At the PBEsol level, an ordered alloy with Ga on 1 of 16 Ru sites in Ru [P63/mmc] (neutral Ru15Ga cell of symmetry P-6m2, in tension along [0001], other stresses relaxed) shows a true stress σ at a tensile strain of 1% of 4.95 GPa, a true stress σ at a tensile strain of 2.5% of 11.8 GPa, a true stress σ at a tensile strain of 5% of 21.7 GPa, a true stress σ at a tensile strain of 7.5% of 29.6 GPa, a true stress σ at a tensile strain of 10% of 33.8 GPa and a true stress σ at a tensile strain of 12.5% of 34.5 GPa.